Task: estimate the r2SCAN+rVV10 result for Hg2SnGeAs4 in I-4.
Answer: volume 26.5 Å³/atom

Q: What does r²SCAN give for Mg16Cr7N24Se in Pm?
A: The volume is 11.8 Å³/atom.

Q: What does r2SCAN+rVV10 give for ordered Ba0.5Sr0.5O in R-3m?
A: The volume is 18.9 Å³/atom.

Task: estimate the r2SCAN+rVV10 result for La4Ru2Cl in R-3m.
Answer: volume 29.2 Å³/atom